- InGa₃NAs₃ (Pm), +3% equibiaxial strain in (010): SevenNet-0 (machine-learned potential) (remark: without LO-TO splitting) top zone-centre optical mode 384 cm^-1
- CaPdGa2Ge (I4mm): MACE-MPA-0 (machine-learned potential) (remark: without LO-TO splitting) top zone-centre optical mode 195 cm^-1
- SrCa₂Au₃ (P4/mmm): PET-OMAD-S (machine-learned potential) (remark: without LO-TO splitting) top zone-centre optical mode 197 cm^-1
- CsKAg₂Te₂ (P-3m1), lattice fixed to that of CsKNa₂Te₂: GGA-PBEsol (remark: without LO-TO splitting) top zone-centre optical mode 145 cm^-1
- La₂AuCu (Fm-3m): MACE-MPA-0 (machine-learned potential) (remark: without LO-TO splitting) top zone-centre optical mode 87 cm^-1
- KZn2InSe4 (I222): HSE (remark: without LO-TO splitting) top zone-centre optical mode 321 cm^-1
- BaPdAgGa (R3m): r²SCAN (remark: without LO-TO splitting) top zone-centre optical mode 172 cm^-1
- chalcopyrite CdGeP₂, +1% equibiaxial strain in (001): HSE (remark: without LO-TO splitting) top zone-centre optical mode 389 cm^-1
- Ag₂B (P-3m1): PET-OMat-S (machine-learned potential) (remark: without LO-TO splitting) top zone-centre optical mode 534 cm^-1
- Ag₄TiTe₄ (I-42m): r²SCAN (remark: without LO-TO splitting) top zone-centre optical mode 247 cm^-1
- AsAt₃ (R-3), 6 GPa: HSE06+D3 (remark: without LO-TO splitting) top zone-centre optical mode 203 cm^-1
- BeS (P-3m1), -1% equibiaxial strain in (0001): rVV10 (remark: without LO-TO splitting) top zone-centre optical mode 596 cm^-1